Calculated properties

Mg-Ti-Cu-Al compound MgTiCu$_4$Al$_2$ (P4/mmm) by r2SCAN meta-GGA → resistivity times mean free path along worst axis 19.5 ×10⁻¹⁶ Ω m²